RhIrAsO6 in P-31c, #163; r2SCAN meta-GGA; average volume of rhodium atoms by Bader partitioning: 12.1 Å3; average volume of iridium atoms by Bader partitioning: 11.8 Å3; average volume of arsenic atoms by Bader partitioning: 6.1 Å3; average volume of oxygen atoms by Bader partitioning: 10.2 Å3